Computed values

Task: estimate the GGA-PBEsol result for the strontium calcium oxide Sr3CaO4 (space group #215).
Answer: heat of formation -2.67 eV atom⁻¹

Q: What does GGA-PBEsol give for the sodium silver lithium antimonide Na3AgLi2Sb2 (space group #156) (remark: doubtful: the cell and its end members may not have kept one structure)?
A: The ΔH_mix relative to Na2LiSb (P63/mmc) and Ag2LiSb (P63/mmc) is 8.013 meV/atom.